a parallel bilayer of GaS in AbbA AbbA stacking, under a vertical pressure of 2 GPa, sites lettered from the bottom, anions in capitals by rev-vdW-DF2 (remark: not checked against measurements) → energy (enthalpy) relative to AbbA BccB stacking 146.37 meV per unit cell, interlayer spacing between the facing atomic planes 3.440 Å